{"compound": "monoclinic Ni₂CuPt₂Fe₂", "space_group": "C2/m", "method": "DFT (PBEsol)", "crystal density [g/cm3]": 13.21, "average nearest-neighbour interatomic distance [Å]": 2.550, "cell parameter a [Å]": 8.231, "unit cell dimension b [Å]": 3.617, "lattice constant c [Å]": 5.818, "lattice angle β of the conventional cell [degrees]": 97.79}
{"compound": "MgSe2", "space_group": "P-3m1", "method": "r2SCAN+D3(BJ)", "crystal density [g/cm3]": 4.570, "average nearest-neighbour interatomic distance [Å]": 2.661, "cell parameter a [Å]": 4.056, "lattice constant c [Å]": 4.647, "shortest Mg–X distance (X any atom) [Å]": 2.661}
{"compound": "monoclinic NbAlCa₂O₆", "space_group": "C2/m", "method": "HSE06 hybrid DFT", "crystal density [g/cm3]": 4.443, "average nearest-neighbour interatomic distance [Å]": 1.999, "cell parameter a [Å]": 9.297, "unit cell dimension b [Å]": 5.398, "lattice constant c [Å]": 5.402, "lattice angle β of the conventional cell [degrees]": 125.3}
{"compound": "orthorhombic InCr₅V₆", "space_group": "Immm", "method": "r2SCAN meta-GGA", "crystal density [g/cm3]": 7.266, "average nearest-neighbour interatomic distance [Å]": 2.484, "cell parameter a [Å]": 4.191, "unit cell dimension b [Å]": 5.962, "lattice constant c [Å]": 12.45, "⟨d⟩ from the In site to its 14 NNs [Å]": 2.791}
{"compound": "orthorhombic PbGe₃Se₂Te₂", "space_group": "Fmm2", "method": "r2SCAN meta-GGA", "crystal density [g/cm3]": 6.077, "average nearest-neighbour interatomic distance [Å]": 2.734, "cell parameter a [Å]": 8.219, "unit cell dimension b [Å]": 11.90, "lattice constant c [Å]": 9.367, "⟨d⟩ from the Ge site to its 6 NNs [Å]": 3.092}
{"compound": "cubic ZrBaO₃", "system": "(110) biaxial strain, ε = -3%", "method": "r2SCAN meta-GGA", "crystal density [g/cm3]": 6.430, "average nearest-neighbour interatomic distance [Å]": 2.230, "d_min(Zr–first shell) [Å]": 2.039, "longest Zr–neighbour distance in the first coordination sphere [Å]": 2.094, "perpendicular strain ε⊥ along the (110) normal [%]": 2.078, "measured": "unstrained ZrBaO3 (cubic perovskite, Pm-3m): density 6.24 g/cm³"}
{"compound": "tetragonal MnAg₂SiSe₄", "space_group": "I4̄", "method": "r2SCAN meta-GGA", "crystal density [g/cm3]": 5.148, "average nearest-neighbour interatomic distance [Å]": 2.412, "cell parameter a [Å]": 5.968, "lattice constant c [Å]": 11.13, "⟨d⟩ from the Ag site to its 4 NNs [Å]": 2.663}
{"compound": "orthorhombic GaV", "space_group": "Cmcm", "method": "DFT (PBEsol)", "crystal density [g/cm3]": 7.290, "average nearest-neighbour interatomic distance [Å]": 2.507, "cell parameter a [Å]": 2.698, "unit cell dimension b [Å]": 9.945, "lattice constant c [Å]": 4.098, "⟨d⟩ from the Ga site to its 2 NNs [Å]": 2.514}
{"compound": "Nb2Ti2BiSb", "space_group": "I4mm", "method": "DFT (PBEsol)", "crystal density [g/cm3]": 8.530, "average nearest-neighbour interatomic distance [Å]": 2.839, "cell parameter a [Å]": 4.188, "lattice constant c [Å]": 13.59, "⟨d⟩ from the Nb site to its 5 NNs [Å]": 2.844}
{"compound": "tetragonal ZrHf₂SiS₈", "space_group": "P4̄2m", "method": "HSE06 hybrid DFT", "crystal density [g/cm3]": 5.293, "average nearest-neighbour interatomic distance [Å]": 2.373, "cell parameter a [Å]": 6.111, "lattice constant c [Å]": 6.155, "d_avg (S site to first-shell neighbours) [Å]": 2.433}
{"compound": "orthorhombic Zn₂Ba₃O₅", "space_group": "Immm", "method": "r2SCAN meta-GGA", "crystal density [g/cm3]": 6.132, "average nearest-neighbour interatomic distance [Å]": 2.231, "cell parameter a [Å]": 3.728, "unit cell dimension b [Å]": 4.226, "lattice constant c [Å]": 21.41, "⟨d⟩ from the Zn site to its 4 NNs [Å]": 2.055}
{"compound": "Hg2Cd3Se4Te", "space_group": "Imm2", "method": "HSE06 hybrid DFT", "crystal density [g/cm3]": 6.457, "average nearest-neighbour interatomic distance [Å]": 2.689, "cell parameter a [Å]": 4.418, "unit cell dimension b [Å]": 4.423, "lattice constant c [Å]": 31.11, "⟨d⟩ from the Hg site to its 4 NNs [Å]": 2.716}